{"formula": "Ca2SiN2", "sg": "Cmce", "xc": "r2SCAN meta-GGA", "mean Ca Bader volume [Å^3]": 12.4, "mean Si Bader volume [Å^3]": 14.0, "mean N Bader volume [Å^3]": 18.4}
{"formula": "Fr2Te5", "sg": "C2/m", "xc": "r²SCAN+rVV10", "mean Fr Bader volume [Å^3]": 43.8, "mean Te Bader volume [Å^3]": 42.9}
{"formula": "TaPt5", "sg": "Cmmm", "xc": "r2SCAN meta-GGA", "mean Ta Bader volume [Å^3]": 11.4, "mean Pt Bader volume [Å^3]": 16.4}
{"formula": "PbCuTe2O7", "sg": "Pbcm", "xc": "r²SCAN+U", "mean Pb Bader volume [Å^3]": 21.7, "mean Cu Bader volume [Å^3]": 10.2, "mean Te Bader volume [Å^3]": 13.0, "mean O Bader volume [Å^3]": 13.2}
{"formula": "calcium scandate", "sg": "Fd-3m", "xc": "r2SCAN meta-GGA", "mean Ca Bader volume [Å^3]": 13.4, "mean Sc Bader volume [Å^3]": 8.5, "mean O Bader volume [Å^3]": 15.7}
{"formula": "CaAg2F5", "sg": "Pbcn", "xc": "r2SCAN meta-GGA", "mean Ag Bader volume [Å^3]": 18.0, "mean Ca Bader volume [Å^3]": 11.5, "mean F Bader volume [Å^3]": 14.9}
{"formula": "BaNbS3", "sg": "P63/mmc", "xc": "r2SCAN meta-GGA", "mean Ba Bader volume [Å^3]": 26.7, "mean Nb Bader volume [Å^3]": 12.0, "mean S Bader volume [Å^3]": 26.7}
{"formula": "Ba2Mg16Ga", "sg": "R3m", "xc": "r2SCAN meta-GGA", "mean Ba Bader volume [Å^3]": 32.0, "mean Mg Bader volume [Å^3]": 22.7, "mean Ga Bader volume [Å^3]": 41.5}
{"formula": "Hf5RuZn4", "sg": "P4/mmm", "xc": "r2SCAN meta-GGA", "mean Hf Bader volume [Å^3]": 15.7, "mean Ru Bader volume [Å^3]": 22.1, "mean Zn Bader volume [Å^3]": 18.5}
{"formula": "Ba2GaSbN", "sg": "P21/m", "xc": "r²SCAN+rVV10", "mean Ba Bader volume [Å^3]": 28.9, "mean Ga Bader volume [Å^3]": 20.5, "mean Sb Bader volume [Å^3]": 44.9, "mean N Bader volume [Å^3]": 19.2}
{"formula": "Y3ScSi2C", "sg": "Immm", "xc": "r2SCAN meta-GGA", "mean Y Bader volume [Å^3]": 16.5, "mean Sc Bader volume [Å^3]": 11.2, "mean Si Bader volume [Å^3]": 38.6, "mean C Bader volume [Å^3]": 16.7}
{"formula": "NaCaMnO4", "sg": "Cmcm", "xc": "r²SCAN+U", "mean Na Bader volume [Å^3]": 8.8, "mean Ca Bader volume [Å^3]": 11.9, "mean Mn Bader volume [Å^3]": 7.8, "mean O Bader volume [Å^3]": 16.6}
{"formula": "Ac2(CN2)Se2", "sg": "C2/m", "xc": "r2SCAN meta-GGA", "mean Ac Bader volume [Å^3]": 24.9, "mean C Bader volume [Å^3]": 6.1, "mean N Bader volume [Å^3]": 17.0, "mean Se Bader volume [Å^3]": 38.0}
{"formula": "SnV(PO4)2", "sg": "P2_1/m", "xc": "r²SCAN+U", "mean Sn Bader volume [Å^3]": 10.1, "mean V Bader volume [Å^3]": 10.5, "mean P Bader volume [Å^3]": 2.8, "mean O Bader volume [Å^3]": 14.7}
{"formula": "MgNi4P2", "sg": "P4_2/mnm", "xc": "r2SCAN meta-GGA", "mean Mg Bader volume [Å^3]": 5.5, "mean Ni Bader volume [Å^3]": 11.6, "mean P Bader volume [Å^3]": 16.2}
{"formula": "CsRb2Ge2I7", "sg": "C2/m", "xc": "r²SCAN+rVV10", "mean Cs Bader volume [Å^3]": 41.2, "mean Rb Bader volume [Å^3]": 31.9, "mean Ge Bader volume [Å^3]": 18.7, "mean I Bader volume [Å^3]": 50.9}